[r²SCAN with HSE06 band edges] YAG (Y3Al5O12), Au on the Al site (Au(Al)), substitutional on Wyckoff letter d (multiplicity 24), surrounded by 4 oxygen atoms averaging 1.77 Å away (remark: not converged with the cell's size; spin-orbit coupling matters here, and is left out; less sure for a partly filled d or f shell; a charge may not be stable; an unsure finite-size correction; the carriers may be the host's own; the host's gap may be too narrow): (+3/+2) level relative to the valence band maximum = 0.00 eV, (+3/+2) level's depth below the conduction band minimum = 6.25 eV
[rev-vdW-DF2] surface reaction MoBr4* + SiI3* → MoBr3* + SiBrI3* on the mixed Mo/Si-terminated (110) surface of tetragonal MoSi2: length of the breaking Mo-Br bond in the transition state = 3.57 Å, TS Br···Si distance (bond formation) = 2.73 Å, magnitude of the TS imaginary frequency with the slab atoms held fixed = 52 cm-1, net Bader charge on the adsorbate in the activated complex = -1.37 e, ZPE difference between transition state and initial state = -0.01 eV
[hybrid DFT (HSE06)] a Ge vacancy near the interface of HfO2 on Ge(001), 1.8 Å into the Ge from interface 1, the upper (001) face of Ge against HfO2, at a site bonded to 4 Ge (remark: one site in one model; a metastable level; includes a wider rearrangement of the stack; not converged with the cell's size; this method missed its lab check): (-1/-2) charge transition level above the a-HfO2 VBM = 2.21 eV, trap depth below the conduction band of amorphous HfO2, -1/-2 transition = 3.34 eV
[DFT (r2SCAN)] non-crystalline In–Ga–Zn oxide with [In]:[Ga]:[Zn] = 2:1:3, Ga atom (bonded to 5 O; 2.84 Å from the defect) at an O vacancy holding one H (charge -1; as H on metal; the missing O was bonded to 1 In and 2 Zn; nearest metals Zn at 1.2 Å, In at 1.8 Å, Zn at 2.0 Å, Zn at 3.2 Å and Zn at 3.3 Å) (remark: such values missed their lab check; a learned potential made the glass; it may ionize in a larger cell; metals trap two of the electrons, and in HSE06 such forms are almost never as stable as charge +1): C_Q(⁷¹Ga) = 12.7 MHz, asymmetry parameter η of the electric field gradient tensor = 0.61
[r²SCAN+rVV10] bare buckled-dimer Si(100), p(2×2) cell, following HBr adsorption to 6.8 × 10¹⁴ molecules cm⁻², reaction HBr(g) → HBr(surface, split or whole), surface unit cell of 1.18 nm² (remark: this method missed its lab check on metals; a rebuilt layer, which a real surface needn't reach): mean ΔE_rxn from zero up to this coverage = -1.96 eV, average ΔE of reaction over the coverage range from 5.1 per nm² to the present coverage = -0.77 eV
[hybrid DFT (HSE06)] interstitial H in amorphous In-Si-O with an In/Si atomic ratio of 5/1 (remark: a learned potential made the glass; not checked against measurements; some of its traps are shallow in r2SCAN, and may ionise in a larger cell): std. dev. across sites of the relative energy of OH with two neighboring trapped electrons vs. the hydride (charge -1) = 0.41 eV
[RPBE] a single Zn adatom on Rh(111) (remark: the same calculation in r2SCAN+rVV10 missed its lab check on metal adatoms): adsorption energy referenced to the isolated gas-phase atom (negative if bound) = -1.234 eV
[LAK on r²SCAN geometries] non-crystalline In–Ga–Zn oxide with [In]:[Ga]:[Zn] = 2:1:2, In atom (neighbours O at 2.11, 2.11, 2.12, 2.21 and 2.24 Å; nearest metal Ga at 2.97 Å; 4.84 Å from the defect) at an O vacancy with one H 3.3 Å away (charge 0; as H on metal; the missing O was bonded to 1 In, 1 Ga and 1 Zn; the metals nearest to the vacant site are In at 1.7 Å, Zn at 2.1 Å, In at 2.2 Å, Ga at 3.4 Å and In at 3.5 Å) (remark: not checked against measurements; a learned potential made the glass; the isotropic part lacks core polarization; this form is never the stable one in HSE06): isotropic hyperfine constant A_iso of ¹¹⁵In = 43.3 MHz, principal hyperfine parameter Aii of ¹¹⁵In (smallest in magnitude) = 41.0 MHz, principal value of A(¹¹⁵In) with the second-largest magnitude = 41.4 MHz, strongest principal hyperfine coupling to the indium-115 nucleus = 47.4 MHz
[hybrid DFT (HSE06)] alpha-quartz SiO2, O monovacancy paired with Sn on the Si site (V(O)–Sn(Si)), minimum-energy configuration at every charge state (remark: the supercell may bias an open shell's anisotropy; not checked against measurements): dE_f/dε_∥ ((001) biaxial strain, tension positive, charge state -1, EF = E_VBM) = -39 meV/%, lowest slope of formation energy vs. tensile strain among defect orientations, uniaxial stress along [100], charge -1, Fermi level at the valence band maximum = -46 meV/%, max ∂E_form/∂ε for [100] uniaxial stress, tension positive, maximum taken over orientations, charge state q = -1, εF = VBM = -1 meV/%
[r²SCAN on r²SCAN+rVV10 geometries] hydroxyl-terminated monoclinic HfO2 (-111) (terminal OH: 2.3 nm⁻², bridging OH: 2.3 nm⁻², H2O: 2.3 nm⁻²), Zr atom (in C6H18N3Zr; bonded to 3 N, and to 2 O of the surface) of the adsorbed product of the step O-H* + Zr(NMe2)4 → O-Zr(NMe2)3* + HNMe2, adsorbate coverage of 0.76 per nm² (remark: the product may have lower forms): Bader effective charge of zirconium in the ground state = 2.46 e, Bader charge of Zr with the core hole (hole charge included) = 2.38 e, Bader electrons gained by the adsorbate upon core-hole creation (overestimates the charge transfer) = 0.31
[DFT (r2SCAN)] non-crystalline In–Ga–Zn oxide with [In]:[Ga]:[Zn] = 3:2:1, O atom (neighbours Ga at 1.89 Å (which has 4 O), In at 2.25 Å (5 O), In at 2.35 Å (6 O), In at 2.36 Å (5 O); 2.48 Å from the defect) at an O vacancy holding one H (charge +1; as H on metal; the missing O was bonded to 4 In; nearest metals In at 2.0 Å, In at 2.2 Å, In at 2.2 Å, In at 2.3 Å and Ga at 3.3 Å) (remark: not checked against measurements; a learned potential made the glass; without the cell's charged background, about 0.2 eV higher per unit of positive charge; with the core hole its sign may differ): ΔEB(O 1s, initial state) with respect to the pristine-film O average = 0.15 eV, initial-state O 1s core-level binding energy shift relative to the same atom in the defect-free structure = 0.58 eV
[HSE06 ΔSCF on r²SCAN+rVV10 geometries] pristine (0001) facet of β-phase Si3N4, C atom (in C8H21N2Si; bonded to 3 H and C; one of 4 alike) of reacted SiH2(NEt2)2 (split into C8H21N2Si (on N and Si) and H (on Si)), adsorbate coverage of 0.67 per nm² (remark: not checked against measurements; the surface is metastable, as it has a lower form; other products may be lower): C 1s core-level shift (CLS) relative to C bonded to 3 H and C in gas-phase SiH2(NEt2)2 = 0.64 eV
[B3LYP-D4/C-PCM] third transition state in the aqueous cleavage of the Zr-O bond of ZrF3-OSi(OH)3 (a cluster model of a silicate of Zr) by HF, 3 further explicit waters, etchant at 1 mol/L, a path on which the metal first binds the new group; at this point: Zr-O breaks: Zr–O(leaving group) distance = 2.944 Å, absolute value of the imaginary frequency = 85 cm-1
[DD-r²SCAN] w-AlN, Fe on the Al site (Fe(Al)), total magnetic moment 4 μB for q = +1 and 5 μB for q = 0 (remark: from an extrapolated curve; such barriers missed their lab check, and real ones can be far lower): classical activation energy for hole capture at charge 0, from the CC diagram = 0.01 eV
[rev-vdW-DF2//r²SCAN+rVV10] (0001) surface of GaN with an F : top-Ga ratio of 3 : 4, ligand transfer F* + TiCl4 → Cl* + TiFCl3, which hands Cl to a top Ga atom (originally bonded to 3 N and 3 F), surface unit cell of 1.40 nm² (remark: r2SCAN+rVV10 missed its lab check on barriers; a higher saddle may lie on the way; a lower path may exist; a more strongly bound state lies off this path; other bonds change too; the polar slab has an unscreened field; the saddle may be that of another motion): overall activation energy with desorption included, taken as the largest climb from any state to a later one = 1.45 eV
[LAK on r²SCAN geometries] Ga-Zn-O in the amorphous phase (Ga:Zn at. ratio 1:1), O atom (bonded to 2 Ga and 1 Zn; 3.39 Å from the defect) at interstitial H (charge +1; as a hydroxyl; nearest metals Ga at 2.4 Å, Zn at 2.4 Å, Ga at 3.0 Å, Zn at 3.1 Å and Zn at 3.5 Å) (remark: such values missed their lab check; a learned potential made the glass): ¹⁷O quadrupole coupling constant (C_Q) = -4.05 MHz
[r²SCAN+rVV10] hydroxylated (010) surface of β-Ga2O3 with OH densities of 5.8 nm⁻² (terminal) and 5.8 nm⁻² (bridging), Al atom (in C2H6Al; bonded to 2 C, and to 3 O of the surface) of the adsorbed product of the step O-H* + AlMe3 → O-AlMe2* + CH4, adsorbate coverage of 0.73 per nm² (remark: the product may have lower forms): minimum Al–C bond length = 1.99 Å, longest Al–C bond length = 2.00 Å, shortest Al–O_surf bond distance = 1.87 Å, maximum bond length r_max(Al–O_surf) = 2.01 Å, Δz above the uppermost heavy atom of the adsorbate-free surface = 0.1 Å
[harmonic transition-state theory on RPBE//rev-vdW-DF2] SiH3Cl* → SiH2Cl* + H* over Ni/Si-terminated NiSi(111) carrying 1.9 dmap/nm², 1.54 nm² cell, dmap: 1-dimethylamino-2-propoxide (remark: the layer rearranges into a lower form than its reference; the layer has a lower arrangement that the search missed): log10 of the backward rate constant in site⁻¹ s⁻¹ at 300 °C and unit coverages = 1.6
[DFT (r2SCAN)] cubic GaAs, interstitial H paired with S on the As site (H(i)–S(As)), total magnetization (μB): 0 for q = +2, 1 for q = +1, metastable minimum for q = +2 (remark: one charge is never the lowest (negative U); the pair isn't bound at some charges; such energies were too low in their lab check): vertical photoluminescence energy for electron capture at charge +2 = 0.13 eV, E_opt (vertical), hole photoionization to the valence band from charge +2 = 0.83 eV
[DFT (r2SCAN)] Zn-substituted AlSb (F-43m, 3.12% Zn occupancy on the Al site, 5.4×10²⁰ cm⁻³), neutral dopant in a periodic supercell, lattice parameters fixed at undoped r2SCAN+rVV10 values, -43m site symmetry (remark: not checked against measurements): average Zn nearest-neighbor distance = 2.625 Å, displacement of the Zn atom from its ideal lattice site = 0.00 Å, mean NN distance dNN of the replaced atom (undoped host) = 2.667 Å
[RPBE on rescaled r²SCAN geometries] WC (space group P-6m2), Ar bound to the C vacancy (remark: not checked against measurements; the small cell strains the interstitial, raising its energy): log₁₀ cv for 50% Ar trapping at 100 °C (cv in vacancies per host atom) = -97.8, log₁₀ cv for 50% Ar trapping at 400 °C (cv in vacancies per host atom) = -54.0, log₁₀ cv for 50% Ar trapping at 800 °C (cv in vacancies per host atom) = -33.6
[DD-PBE0] substitutional nitrogen impurity (N_O) in an amorphous oxide of In and Zn in the atomic ratio 1:2, O position, pre-defect bond distances (Å): 2.00 (Zn), 2.08 (In), 2.09 (Zn), 2.09 (In) (remark: a learned potential made the glass; not checked against measurements, and a related check on crystals missed; a single hole may be bound too weakly; one site in one model; may include the glass's own relaxation; includes a lasting rearrangement of the glass): (+1/0) level's depth below the conduction band minimum = -0.02 eV, (+1/0) level relative to the valence band maximum = 2.80 eV
[hybrid DFT (HSE06)] diamond (C), substitutional N dopant paired with a substitutional Ge dopant (N(C)–Ge(C)), minimum-energy configuration at every charge state: CTL (0/-1) referenced to the valence band edge, cell volume changed hydrostatically by -1.5% = 4.379 eV, CTL (0/-1) referenced to the valence band edge, cell volume changed hydrostatically by +1.5% = 4.325 eV, thermodynamic transition level 0/-1 above the valence band edge for -2% biaxial strain on (001), in the most stable defect orientation = 3.965 eV, thermodynamic transition level 0/-1 above the valence band edge for +2% biaxial strain on (001), in the most stable defect orientation = 3.907 eV, CTL (0/-1) from the valence band edge at -1% strain, [110] uniaxial loading, most favourable orientation = 4.211 eV, CTL (0/-1) from the valence band edge at +1% strain, [110] uniaxial loading, most favourable orientation = 4.199 eV
[CCSD(T)//ωB97X-D3(BJ)] gaseous S(OiPr)2, name: diisopropoxosulfur (remark: not checked against measurements): vertical ionization potential = 8.38 eV, adiabatic IE = 7.73 eV, adiabatic electron affinity (AEA) = 0.14 eV